DFT results

tetragonal WRu2Ni3Al4 (P4mm) / DFT (PBEsol) / average DOS within approximately ±0.2 eV of the Fermi level 0.610 states/eV per atom
monoclinic Co2PdPt2 (C2/m), at the lattice parameters of Co2PdNi2 / optPBE-vdW / average DOS within approximately ±0.2 eV of the Fermi level 1.037 states/eV per atom / DOS spin polarization near EF -25.04 % / highest spin moment of any atom 1.609 μB
orthorhombic Ru2AgCu3 (Amm2), +3% uniaxial deformation along [001] / r2SCAN+SOC / average DOS within approximately ±0.2 eV of the Fermi level 1.042 states/eV per atom / ΔE vs. the undeformed cell 4.680 meV atom⁻¹ / σ (uniaxial, tension positive) 3.440 GPa
monoclinic Sr2MgAl3 (Cm) / optB88-vdW / average DOS within approximately ±0.2 eV of the Fermi level 0.486 states/eV per atom
hexagonal LiB (P6_3/mmc) / WC / average DOS within approximately ±0.2 eV of the Fermi level 0.159 states/eV per atom
tetragonal MgInSnSb (P4mm) / TM / average DOS within approximately ±0.2 eV of the Fermi level 0.395 states/eV per atom / mean Fermi velocity ⟨vF⟩ 9.613 10⁵ m/s
CoAu2Sn4 (C2/m) / BEEF-vdW / average DOS within approximately ±0.2 eV of the Fermi level 0.474 states/eV per atom
La3Cd4 (Immm), on the lattice of La3Ga4 / hybrid DFT (HSE06) / average DOS within approximately ±0.2 eV of the Fermi level 1.135 states/eV per atom
hexagonal Zr3Pd2PtIn3 (P-62m), at the lattice parameters of Ti3Pd2PtIn3 / DFT (PBEsol) (remark: doubtful) / average DOS within approximately ±0.2 eV of the Fermi level 0.643 states/eV per atom
rhombohedral V2Ru3Ir3 (R-3m), +5.4% [0001]/[11-20] shear strain / r2SCAN+SOC / average DOS within approximately ±0.2 eV of the Fermi level 0.753 states/eV per atom / ΔE vs. the undeformed cell 19.74 meV atom⁻¹ / stress in shear 8.689 GPa
ZrNi4Au4 (I4/mmm), on the lattice of ZrPd4Au4 / DFT-LDA / average DOS within approximately ±0.2 eV of the Fermi level 0.601 states/eV per atom
tetragonal RuNi2Cu2Al5 (P4mm) / DFT-LDA / average DOS within approximately ±0.2 eV of the Fermi level 0.281 states/eV per atom
trigonal MoRu (P-3m1) / DFT (PBEsol) / average DOS within approximately ±0.2 eV of the Fermi level 1.042 states/eV per atom
Pb2MgZnSe4 (Pmmm) / DFT (r2SCAN) / average DOS within approximately ±0.2 eV of the Fermi level 0.131 states/eV per atom
gamma-MoC (P-6m2), uniaxial [1-100] strain of +2%, laterally clamped / SCAN / average DOS within approximately ±0.2 eV of the Fermi level 0.202 states/eV per atom / mean Fermi velocity ⟨vF⟩ 5.706 10⁵ m/s / ΔE vs. the undeformed cell 8.879 meV atom⁻¹ / σ (uniaxial, tension positive) 12.36 GPa
tetragonal Ti4CoCu (P4/mmm), +1% (110) biaxial strain, out-of-plane dimension fixed / DFT (PBEsol) / average DOS within approximately ±0.2 eV of the Fermi level 0.658 states/eV per atom / DOS spin polarization near EF -0.58 % / highest spin moment of any atom 0.386 μB / ΔE vs. the undeformed cell 2.593 meV atom⁻¹ / avg. in-plane stress (+ = tension) 3.061 GPa
monoclinic CuAu6In2 (C2/m) / DFT (r2SCAN) / average DOS within approximately ±0.2 eV of the Fermi level 0.283 states/eV per atom
Hf3Zr3CoBi2 (P-62m) / DFT-LDA / average DOS within approximately ±0.2 eV of the Fermi level 0.793 states/eV per atom
hexagonal HfFeSb (P6_3mc) / optB88-vdW / average DOS within approximately ±0.2 eV of the Fermi level 0.685 states/eV per atom / DOS spin polarization near EF -85.75 % / highest spin moment of any atom 1.051 μB
cubic In2CaGe (Fm-3m), at the lattice parameters of Li2CaGe / DFT (r2SCAN) / average DOS within approximately ±0.2 eV of the Fermi level 0.377 states/eV per atom / mean Fermi velocity ⟨vF⟩ 10.07 10⁵ m/s / C11 113.2 GPa / C12 183.5 GPa / C44 55.27 GPa
rhombohedral Cu2AuSn4 (R-3m), P = 2.5 GPa / DFT (r2SCAN) / average DOS within approximately ±0.2 eV of the Fermi level 0.358 states/eV per atom
Sr2HfSnSe6 (P4mm) / hybrid DFT (HSE06) / average DOS within approximately ±0.2 eV of the Fermi level 0.268 states/eV per atom
orthorhombic W5V3 (Cmmm) / AM05 (remark: doubtful) / average DOS within approximately ±0.2 eV of the Fermi level 0.599 states/eV per atom
rhombohedral Ru2CoNi2Al3 (R3m), +3% uniaxial deformation along [1-100] / DFT (PBEsol) / average DOS within approximately ±0.2 eV of the Fermi level 0.779 states/eV per atom / DOS spin polarization near EF -45.65 % / highest spin moment of any atom 1.681 μB / ΔE vs. the undeformed cell 6.818 meV atom⁻¹ / σ (uniaxial, tension positive) 5.548 GPa
tetragonal SiSn (P-4m2) / AM05 / average DOS within approximately ±0.2 eV of the Fermi level 0.070 states/eV per atom
tetragonal CeMnNiGe2 (I-4m2) / DFT-LDA (remark: doubtful: the average over energy may be far from the value at the Fermi level itself, and can even change the other way) / average DOS within approximately ±0.2 eV of the Fermi level 1.894 states/eV per atom / DOS spin polarization near EF 19.27 %
V3Mo3Si2 (R32), +5.4% shear strain between [1-100] and [0001] / DFT-LDA / average DOS within approximately ±0.2 eV of the Fermi level 0.417 states/eV per atom
LuPt2Al (Fm-3m), on the lattice of ScPt2Al / HSE12s / average DOS within approximately ±0.2 eV of the Fermi level 0.328 states/eV per atom / mean Fermi velocity ⟨vF⟩ 9.754 10⁵ m/s
tetragonal Ca2MgPt4Ge3 (P-4m2), -3% (110) biaxial strain, out-of-plane dimension fixed / DFT (PBEsol) / average DOS within approximately ±0.2 eV of the Fermi level 0.544 states/eV per atom / ΔE vs. the undeformed cell 27.95 meV atom⁻¹ / avg. in-plane stress (+ = tension) -8.819 GPa
orthorhombic Ba3Ge4 (Immm) / DFT (r2SCAN) / average DOS within approximately ±0.2 eV of the Fermi level 0.489 states/eV per atom
tetragonal CoCuSn (I4mm), P = 8 GPa / PBEsol+SOC / average DOS within approximately ±0.2 eV of the Fermi level 0.594 states/eV per atom / highest spin moment of any atom 0.676 μB / maximum on-site orbital magnetic moment (absolute value) 0.071 μB
monoclinic H2V2O5 (C2/m), -2.4% equibiaxial strain in (001) / DFT (PBEsol) / average DOS within approximately ±0.2 eV of the Fermi level 0.321 states/eV per atom / DOS spin polarization near EF 66.00 % / highest spin moment of any atom 0.898 μB / ΔE vs. the undeformed cell 10.26 meV atom⁻¹ / avg. in-plane stress (+ = tension) -6.839 GPa